First-principles data

Crystal & Space group & System & Functional & Result \\
\hline
FeS$_{2}$O$_{8}$ & C2/m & - & r²SCAN+rVV10 & minimum S–O interatomic distance 1.43 Å; minimum Fe–O interatomic distance 1.91 Å \\
Ba$_{3}$Te$_{4}$O$_{11}$(01$\bar{1}$) surface & P$\bar{1}$ & top layer O, then O, a half layer of O, Te and Te & r2SCAN & surface energy 0.3 J/m² \\